Calculated properties

## hydroxylated wurtzite ZnO(0001), with 5.6 bridging OH per nm², O atom (in HO2; bonded to H and O, and to Zn of the surface; accepting an H bond from O, donating an H bond to O) of reacted H2O2 (split into HO2 (on Zn) and H (on O)), coverage 0.92 per nm²
r2SCAN on r2SCAN+rVV10 geometries results
remark: the slab has an unscreened polarization field; other products may be lower
ground-state partial charge on O from Bader analysis: -0.76 e
Bader charge of O with the core hole (hole charge included): -0.46 e
change in adsorbate Bader electron population from the ground state to the core-hole state (overestimates electron transfer): 0.36

## corundum (alumina), (C_Al + La_Al) complex, charge state +1
r2SCAN results
Bader charge of one O atom 3.0 Å from the defect center: -1.63 e
Bader charge of one Al atom 3.1 Å from the defect center: 2.51 e
avg. Bader charge (2 O sites, 3.2 Å from defect center): -1.65 e
Bader charge of one O atom 3.5 Å from the defect center: -1.66 e
Bader charge of one O atom 3.6 Å from the defect center: -1.59 e
Bader charge of one O atom 3.7 Å from the defect center: -1.67 e

## zircon (ZrSiO4), (F_O + H_i) complex, charge state 0
r2SCAN results
avg. Bader charge (3 O sites, 2.8 Å from defect center): -1.48 e
Bader charge of one O atom 2.9 Å from the defect center: -1.45 e
avg. Bader charge (2 O sites, 3.2 Å from defect center): -1.47 e
Bader charge of one O atom 3.4 Å from the defect center: -1.48 e
Bader charge of one O atom 3.5 Å from the defect center: -1.48 e
Bader charge of one Zr atom 4.1 Å from the defect center: 2.74 e

## monoclinic ZrO2 (P21/c), Si on Zr's site next to Ta on Zr's site, charge -1
r2SCAN results
avg. Bader charge (2 O sites, 1.5 Å from defect center): -1.27 e
Bader charge of one O atom 2.2 Å from the defect center: -1.45 e
Bader charge of one O atom 2.7 Å from the defect center: -1.27 e
Bader charge of one Zr atom 2.8 Å from the defect center: 2.64 e
Bader charge of one O atom 2.9 Å from the defect center: -1.33 e
Bader charge of one O atom 3.0 Å from the defect center: -1.34 e

## low-cristobalite SiO2 (101) facet terminated by single silanols at 4.9/nm², surface O atom (bonded to Si, and to Mg of the adsorbate; 0.3 Å below the adsorbate-free surface's top heavy atom) beside the adsorbed product of the step O-Mg(EtCp)* + O3 → O-Mg(EtCpO3)* (earlier: Mg(EtCp)2 binds at O-H and loses EtCp as EtCpH), areal coverage of 0.61 per square nanometer
r2SCAN on r2SCAN+rVV10 geometries results
remark: the product may have lower forms
ground-state partial charge on O from Bader analysis: -1.59 e
Bader charge of O with the core hole (hole charge included): -0.87 e

## additional O atom in a-Ta4N5, in one cell, at the most stable site, with nearby atoms Ta 2.13, Ta 2.15, Ta 2.25, Ta 2.33, N 2.44 Å away
r2SCAN results
remark: a most stable site has a host atom moved to another place, and a lower one may have been missed; a learned potential made the glass
Bader charge on O: -1.28 e
rough estimate of the partial volume of oxygen: 2.5 Å^3
maximum atomic displacement in the host (occurring for N): 3.91 Å

## pristine hexagonal La2O3(0001), O atom (bonded to Ru) of intact adsorbed RuO4, areal coverage of 0.83 per square nanometer
r2SCAN on r2SCAN+rVV10 geometries results
remark: a little less sure, as it converged slowly
Bader charge of O with the core hole (hole charge included): -0.41 e
change in adsorbate Bader electron population from the ground state to the core-hole state (overestimates electron transfer): 0.66

## ordered Hf0.5Zr0.5O2 (#7), (La_Hf + V_O) complex, polar orthorhombic polymorph, (001) planes occupied alternately by hafnium and zirconium, defect of net charge -1 at the oxygen position 2.04 to 2.13 Å from 2 Hf and 2.17 Å from 1 Zr
r2SCAN results
remark: the vacancy's electrons may be shared out unevenly
avg. Bader charge (2 O sites, 3.0 Å from defect center): -1.34 e
Bader charge of one O atom 3.1 Å from the defect center: -1.34 e
Bader charge of one O atom 3.3 Å from the defect center: -1.36 e
avg. Bader charge (3 O sites, 3.4 Å from defect center): -1.34 e
Bader charge of one Zr atom 3.4 Å from the defect center: 2.63 e
Bader charge of one O atom 3.7 Å from the defect center: -1.36 e